Simulation summary

ordered CdSe0.5S0.25Te0.25 (Cm, No. 8) was studied in DFT-LDA, where its energy of mixing from Cd4Se3Te and Cd4S3Te in the Cm structure equals 3.430 meV/atom.